Simulation summary

With MS2, we obtain for PbSeSnTe (I-4m2, No. 119) (remark: doubtful: it includes the strain energy of another functional's geometry) a mixing enthalpy with respect to P4/mmm Pb2SeTe and P4/mmm Sn2SeTe of 4.826 meV/atom.

Calculations on PbSe2Sn3Te2 (I4/mmm, No. 139) with DFT-LDA (remark: doubtful: the cell and its end members may not have kept one structure) yield a mixing enthalpy with respect to P4/mmm Pb2SeTe and P4/mmm Sn2SeTe of -2.449 meV/atom.